Calculated properties

compound & space group & case & method & remark & result \\
\hline
IrH(PF3)4* → Ir(PF3)4* + H* on Ir(111) precovered with 5.0 O/nm² & - & 1.61 nm² cell & harmonic transition-state theory on r2SCAN+rVV10//rev-vdW-DF2 & the same calculation in rev-vdW-DF2 missed its lab check on clean surfaces' barriers; a pose with a barely broken bond is lower; an adsorbed state may be short-lived; the saddle is mainly another motion than the bond's breaking & log10 of the backward rate constant in s⁻¹ (300 °C, per site at unit coverages) 7.0 \\
TiSi2 & Cmcm, orthorhombic & silver diffusing by the vacancy mechanism, on Si's site, paired with a vacancy of Si, axes a < c < b & DFT-r2SCAN & not checked against measurements & solute-vacancy binding energy (positive if they attract) -0.20 eV \\
ZrS2-supported HfSSe layer (Se-Hf-S bottom to top) in the registry halfway between AbC AcB and AbC BaC & - & sites lettered from the bottom, anions in capitals, strained to a common lattice & HSE06-D3(BJ) on r2SCAN+rVV10 geometries & not checked against measurements & electrostatic potential step (vacuum above minus below) 53.9 mV \\
α-cristobalite SiO2(101) surface with 4.9 single silanol groups per nm² & - & N atom (bonded to 2 C and Mg; accepting an H bond from O; one of 4 alike) of intact adsorbed bis(N,N'-diisopropylacetamidinato)magnesium, coverage 0.61 per nm² & r2SCAN ΔSCF on r2SCAN+rVV10 geometries & not checked against measurements; at best metastable, as a reacted form is lower & core-level N 1s binding-energy shift (relative to N bonded to 2 C and Mg in gaseous Mg(iPr-amd)2) 0.45 eV; initial-state part of the N 1s shift (relative to N bonded to 2 C and Mg in gaseous Mg(iPr-amd)2) 1.01 eV; final-state (screening) part of the N 1s shift (relative to N bonded to 2 C and Mg in gaseous Mg(iPr-amd)2) -0.56 eV \\